{"formula": "Mg6BiLaO9", "sg": "P-1", "xc": "DFT-r2SCAN", "bulk modulus [GPa]": 92}